C2H6KN4O4P (Fdd2), (110) surface, ending in H over O, N, C (out of CH2), 2 H (out of CH2), H, ON, OH2, 2 N and O by r²SCAN+rVV10 -> surface formation energy 0.3 J m-2
BaSn₂ intermetallic (P3̄m1, No. 164), (0001) slab, a half-occupied layer of Ba termination above Sn by r²SCAN -> surface formation energy 0.7 J m-2
calcium oxide (CaO₂) (C2/c, No. 15), (110) slab, CaO termination above 2 O by r²SCAN -> surface formation energy 1.5 J m-2
HfSn intermetallic (P2₁3, No. 198), (110) slab, Sn termination above HfSn by r²SCAN -> surface formation energy 1.2 J m-2
HgCd2Te3 (Cc), (010) surface, ending in HgCdTe2 over Cd2Te2 by r²SCAN+rVV10 -> surface formation energy 0.3 J m-2
barium yttrium aluminum oxide (Ba₂YAlO₅) (P2₁/c, No. 14), (101̄) slab, a half-occupied layer of Ba termination above Ba, O, O, YO₂, Al₂O₂, YO₂, O, O, Ba and 2 Ba by r²SCAN -> surface formation energy 0.9 J m-2
ZnCd₂Se₂S(100) (Cmc2₁, No. 36), CdSe termination above ZnS by r²SCAN+rVV10 -> surface formation energy 0.5 J m-2
Sr₃MgRh₃ intermetallic (Cmcm, No. 63), (100) slab, Sr₃MgRh₃ termination above Sr₃MgRh₃ by r²SCAN -> surface formation energy 1.0 J m-2
V₈Mn intermetallic (I4/mmm, No. 139), (110) slab, 3 V termination above V₂Mn by r²SCAN -> surface formation energy 2.7 J m-2
SrCaMgSbP (Cmc21), (010) surface, ending in Sr over P by r²SCAN+rVV10 -> surface formation energy 1.0 J m-2
silver mercury gallium selenide (AgHg₂GaSe₄) (I4̄2m, No. 121), (001) slab, a half-occupied layer of Hg termination above 2 Se by r²SCAN+rVV10 -> surface formation energy 0.2 J m-2
molybdenum chromium silicide (Mo₄CrSi₃) (I4/mcm, No. 140), (100) slab, Mo termination above Si by r²SCAN -> surface formation energy 2.6 J m-2